Simulation summary

Crystal; Theory; Sb-L bond length in the reactant (L = leaving ligand, bound through N) [Å]; Summed Wiberg-Mayer bond order to the departing ligand; Relaxed bond force constant k_relaxed for the bond that dissociates [N/m]; Q_Bader(L), L = leaving ligand, reactant geometry [e]; Vertical electronic dissociation energy (unrelaxed fragments) [kJ mol⁻¹]
gas-phase reaction SbCl3(NMe3) → SbCl3 + NMe3; PBE0-D3(BJ); 2.649; 0.21; 36; 0.09; 76